DFT results

Within r²SCAN, an orthorhombic SnPtSe₄(110) slab in Imma (5.4 Å slab) (remark: doubtful: it includes the strain energy of another functional's geometry) is found to have a specific surface energy of 0.48 J m-2. Within LDA, a rhombohedral sodium niobate(112̄0) slab in R3c (5.5 Å slab) (remark: doubtful: it includes the strain energy of another functional's geometry) is found to have a specific surface energy of 0.98 J m-2.